{"compound": "monoclinic SiAs", "space_group": "C2/m", "method": "r2SCAN + SOC", "remark": "The undoped crystal's own electrons and holes change the coefficient by 10 μV/K or more up to 10¹⁸ per cm³ at 900 K, and the second set's often at heavier doping and lower temperature too. Those values hang on the gap, and on giving electrons and holes the same relaxation time. r2SCAN usually makes a gap too narrow. HSE06 gives these bands a gap of 1.52 eV", "Seebeck coefficient S (undoped, DOS scattering, 900 K) [μV K⁻¹]": 16}
{"compound": "KHC3O2", "space_group": "P21/c", "method": "r2SCAN + SOC", "remark": "The holes are so heavy that they may hop rather than move in bands, which the calculation assumes", "Seebeck coefficient S (undoped, DOS scattering, 900 K) [μV K⁻¹]": -435}